Computed values

NiCu₂Al₂ intermetallic in R3m, rhombohedral; EAM (force field) (remark: doubtful: it relaxed to a cell whose proportions differ from the given one's by over 8%); bulk modulus B: 79 GPa